Computed values

crystal & space group & case & functional & remark & result \\
\hline
CCl2F2 & Fdd2 & at 6 GPa & MACE-MPA-0+D3(BJ) (machine-learned potential) & doubtful: it relaxed to a cell whose proportions differ from the given one's by over 8% & V/N 14.8 Å3/atom \\
Al$_{3}$ScN$_{4}$ & No. 156 & -0.5% biaxial strain in the (0001) plane & DFT (PBEsol) & - & V/N 11.3 Å3/atom \\
AlIn$_{3}$As$_{3}$Sb & No. 6 & - & PET-MAD-S 1.6 (machine-learned potential) & without LO-TO splitting & highest optical phonon frequency at Γ 324 1/cm \\
GaHfCo$_{2}$ & No. 123 & +3% biaxial strain in the (001) plane, other dimensions held & MACE-MPA-0 (machine-learned potential) & - & wavenumber of the lowest-lying optical phonon at the Brillouin zone centre (negative if imaginary) 95.10 1/cm \\